First-principles data

Ag2 Li2 S1 Se1 (space group Pm) was studied in DFT-r2SCAN (remark: doubtful), where its mean high-frequency relative permittivity equals 5.878 and its mean long-wavelength refractive index equals 2.425.